Computed values

Calculations on gaseous WBr2 (name: tungsten dibromide) with ωB97M-V//ωB97X-D3(BJ) (remark: not checked against measurements) yield a VIE of 8.17 eV, an adiabatic ionisation potential (AIP) of 7.94 eV and an EA_v of 1.97 eV.
Calculations on gaseous InCl2(NHtBu) (name: (tert-butylamido)dichloroindium) with r2SCAN-D4//ωB97X-D3(BJ) (remark: not checked against measurements) yield a VIE of 8.75 eV, an EA_v of 0.49 eV, an adiabatic electron affinity E_ea of 1.86 eV and an anion vertical detachment energy of 2.98 eV.
With CCSD(T)//ωB97X-D3(BJ), we obtain for gaseous VO(OMe) (name: methoxooxovanadium) (remark: not checked against measurements) a VIE of 8.21 eV, an adiabatic ionisation potential (AIP) of 7.46 eV, an EA_v of 1.13 eV, an adiabatic electron affinity E_ea of 1.33 eV and an anion vertical detachment energy of 1.38 eV.
Calculations on gaseous VCp (name: (cyclopentadienyl)vanadium) with ωB97M-V//ωB97X-D3(BJ) yield a VIE of 5.58 eV and an adiabatic ionisation potential (AIP) of 5.54 eV.
Calculations on gaseous MnO3 (name: manganese trioxide) with CCSD(T)//ωB97X-D3(BJ) (remark: spin-contaminated) yield a VIE of 12.03 eV.
With r2SCAN-D4//ωB97X-D3(BJ), we obtain for gaseous GaF2I (name: difluoroiodogallium) (remark: this method's mean absolute error is over its lab check's limit) a VIE of 10.69 eV.
With ωB97M-V//ωB97X-D3(BJ), we obtain for gaseous SiF2(OSiMe3) (name: difluoro(trimethylsiloxo)silicon) (remark: not checked against measurements) a VIE of 9.06 eV, an adiabatic IE with rearrangement upon ionization of 5.78 eV, an EA_v of 1.22 eV, an adiabatic electron affinity E_ea of 2.23 eV and an anion vertical detachment energy of 3.18 eV.
With B2GP-PLYP-D3(BJ)//ωB97X-D3(BJ), we obtain for gaseous HfCpF3 (name: (cyclopentadienyl)trifluorohafnium) (remark: not checked against measurements) a VIE of 9.90 eV and an adiabatic ionisation potential (AIP) of 9.37 eV.
With r2SCAN-D4//ωB97X-D3(BJ), we obtain for gaseous SbH2I (name: dihydridoiodoantimony) (remark: not checked against measurements) a VIE of 8.98 eV, an adiabatic ionisation potential (AIP) of 8.99 eV and an adiabatic electron affinity E_ea of 1.44 eV.
With PBE0-D3(BJ)//ωB97X-D3(BJ), we obtain for gaseous BMe(NH2) (name: amido(methyl)boron) (remark: not checked against measurements) a VIE of 7.54 eV and an adiabatic ionisation potential (AIP) of 6.16 eV.
Calculations on gaseous PtF2 (name: platinum difluoride) with CCSD(T)//ωB97X-D3(BJ) (remark: not checked against measurements) yield a VIE of 11.61 eV, an adiabatic ionisation potential (AIP) of 11.55 eV, an EA_v of 3.00 eV, an adiabatic electron affinity E_ea of 3.21 eV and an anion vertical detachment energy of 3.43 eV.
Calculations on gaseous InH(OH)2 (name: hydridodihydroxoindium) with ωB97M-V//ωB97X-D3(BJ) (remark: not checked against measurements) yield a VIE of 10.92 eV, an adiabatic IE with rearrangement upon ionization of 7.46 eV, an adiabatic electron affinity E_ea of 0.83 eV and an anion vertical detachment energy of 1.82 eV.